Crystal & Space group & Theory & Remark & Enthalpy of formation [eV/atom] \\
\hline
S$_4$V$_2$Zr & Cm, #8 & DFT-r2SCAN & - & -1.52 \\
As$_5$Ga$_3$In$_3$P & R3, #146 & AM05 & doubtful: it includes the strain energy of another functional's geometry & -0.25 \\
NaAgIn2Se4 & Ama2 & DFT-r2SCAN & doubtful: it includes the strain energy of another functional's geometry & -0.69 \\
Au$_4$Ba$_3$La & P4/mmm, #123 & DFT-HSE06 & doubtful: it includes the strain energy of another functional's geometry & -0.71 \\
Mg2SnZnO4 & P2/m & DFT (LDA) & doubtful: it includes the strain energy of another functional's geometry & -2.00 \\
S$_2$Se$_4$Ti$_2$W & P3m1, #156 & rev-vdW-DF2 & - & -0.94 \\
S$_6$SnTaZr & Cm, #8 & HSE06+D3(BJ) & doubtful: it includes the strain energy of another functional's geometry & -1.16 \\
Cd3SSe2 & P3m1 & DFT-PBEsol & - & -0.57 \\
CGe$_6$Sn$_3$ & R3m, #160 & PET-OMAD-S (machine-learned potential) & - & 0.40 \\
CoNi$_2$Si$_4$W$_2$ & P3m1, #156 & DFT-PBEsol & - & -0.09 \\
Hg$_2$SSe$_3$Zn$_2$ & Pm, #6 & DFT (LDA) & doubtful: it includes the strain energy of another functional's geometry & -0.44 \\
NpPt$_2$ & Fd$\bar{3}$m, #227 & DFT-PBEsol & - & -0.47 \\